Simulation summary

1. Cu₄Ge₂Se₃S₃ (space group Pm, No. 6): SCAN (remark: doubtful: it includes the strain energy of another functional's geometry) relative energy taking the Pmm2 atomic ordering with 56% unlike-species pairs as zero 122.9 meV atom⁻¹